Simulation summary

Crystal & Symmetry & Case & Functional & Remark & Result \\
\hline
amorphous InGaZnO4 (a-InGaZnO4) & - & O atom (bonded to 2 Ga and 1 Zn at 1.85 to 1.96 Å), defect-free, quenched sample 5 & LAK on r2SCAN geometries & such values missed their lab check; a learned potential made the glass & ¹⁷O quadrupolar coupling constant C_Q 5.53 MHz \\
Al1 N1 & P63mc & Se on N's site at the inversion domain boundary of the type IDB* on (10-10), charge +1 & DFT-r2SCAN & not checked against measurements & segregation energy at the site closest to the fault plane (negative = bound) 0.109 eV; segregation energy at the lowest-energy site near the fault (negative = bound) -0.089 eV \\
stack of orthorhombic Hf0.5Zr0.5O2 between W(001) electrodes with 6.0 more O per nm² & - & interface 2 & DFT-r2SCAN & one small model of the interface; the same calculation in HSE06 failed its lab check & E_CBM(oxide) − EF 1.69 eV \\
substrate-free ZrO2 film with a thickness of 8 cation layers, cut parallel to the (011) plane of the polar Pca21 crystal & - & polar axis c, with 1 HF taken up on each face per 38 Å² cell & r2SCAN+rVV10 & not checked against measurements; it may have no barrier to the lower form; only metastable & relative change in interlayer spacing from the bulk value for cation layers 7 and 8 (layer 1 at the positive face of the polarisation) -11.3 % \\
gas-phase ion-pair formation e⁻ + B(NMe2) → B⁺ + NMe2⁻ + e⁻ & - & - & r2SCAN-D4//ωB97X-D3(BJ) & not checked against measurements & thermodynamic threshold energy at 0 K 13.33 eV \\
zinc-blende CdS & F-43m & Mg on Cd's site, in the growth that favours it most, with chemical potentials relative to the elements of -1.74 eV for Mg and 0 eV for Cd & r2SCAN with HSE06 band edges & not checked against measurements & ΔEf(q = +2) with the Fermi energy at the VBM 0.70 eV; ΔEf(q = 0) with the Fermi energy at the VBM 0.08 eV; ΔHf (EF = E_VBM + Eg/2) 0.08 eV \\
reaction MoCp(CO)2(NO)* → Mo(CO)2(NO)* + (Cp)* on Mo(110) precovered with 1.1 (Cp) per nm² & - & 1.75 nm² cell & optB88-vdW//rev-vdW-DF2 & the same calculation in rev-vdW-DF2 missed its lab check on clean surfaces' barriers; DFT didn't follow the whole path; the clean surface's value is doubtful & ΔΔE_TS (covered − clean, each vs. gas phase) -0.14 eV \\
a-Ga-Zn-O (cation ratio Ga:Zn = 1:2) & - & O atom (neighbours Ga at 1.87 Å (which has 4 O), Zn at 1.97 Å (4 O), Zn at 2.02 Å (4 O), Zn at 2.05 Å (4 O); 3.07 Å from the defect) at an O vacancy holding one H (charge +1; as H on metal; the missing O was bonded to 4 Zn; nearest metals Zn at 1.8 Å, Zn at 2.0 Å, Zn at 2.5 Å, Zn at 3.0 Å and Ga at 3.0 Å) & DFT-r2SCAN & such values missed their lab check; a learned potential made the glass & ¹⁷O quadrupolar coupling constant C_Q 1.99 MHz; quadrupolar asymmetry 0.24 \\
Al2 O3 & - & recoiling Al atom, corundum structure, bonded to 6 O, 190-atom cell at 0 K, kicked along [1 -0.12 -0.88 -0.05], 38° from pointing at a bonded neighbour, on a line that passes 0.8 Å from the Al atom 2.7 Å ahead, one trajectory after a recoil of 81 eV & r2SCAN molecular dynamics & - & PKA displacement magnitude Δr(t = 3.28 fs) 0.78 Å; PKA displacement magnitude Δr(t = 4.72 fs) 1.09 Å; PKA displacement magnitude Δr(t = 7.32 fs) 1.60 Å; PKA displacement magnitude Δr(t = 10.95 fs) 2.17 Å; PKA displacement magnitude Δr(t = 16.36 fs) 2.55 Å; PKA displacement magnitude Δr(t = 24.12 fs) 2.71 Å \\
bare Ge(100) p(2×2) surface with tilted dimers & - & C atom (in C3H9Si; bonded to 3 H and Si; one of 3 alike) of the adsorbed product of the step SiMe3(NMe2) → SiMe3* + NMe2*, coverage 0.78 per nm² & r2SCAN+rVV10 & the product may have lower forms & d(C–H) 1.09 Å; d(C–Si) 1.87 Å; vertical position with respect to the top non-H surface atom prior to adsorption 1.5 Å \\
H2 adsorbed on N/Ti-terminated TiN(100) & - & - & rev-vdW-DF2 & - & adsorption zero-point energy difference, adsorbed minus free state 0.09 eV; adsorbate net charge from Bader charge analysis -0.02 e; ΔΦ (after minus before adsorption) at one adsorbate per 1.07 nm² -0.12 eV; largest harmonic frequency of the adsorbed species 4080 cm-1 \\
methylated amorphous SiO2 (a model of SiOCH), with 2.8 Si-CH3 and 1.4 OH per nm² & - & H2 adsorbed on a full inhibitor layer of hexafluoroacetylacetone (enol) (bound by Hhfac + OH* → C5HO2F6* + H2O; 0.7 per nm²), 1.45 nm² cell, gas at 10 Pa & transition-state theory on r2SCAN+rVV10 & this method missed its lab check on layers' densities and losses; one patch of a glass that a learned potential made; the slab may have a lower form & log10 of the equilibrium fractional coverage by the intact molecule at 250 °C, ignoring reactions -7.4 \\